Simulation summary

IrPtCa2O6 (space group P21/c), neutral O vacancy; r²SCAN; change in total cell magnetization due to one vacancy: 0.00 μB
Ni2LaSbO6 (space group P-1), (1 1 -1) surface; r²SCAN+U+rVV10; specific surface energy: 1.39 J/m2
Cu5Au4 (space group I4/mmm); r²SCAN; incompressibility: 157 GPa
Pt3GeC32S16F48 (space group P-1); r²SCAN+D4; crystal density: 2.83 g cm⁻³; E_compound − E_competing phases: 187 meV/atom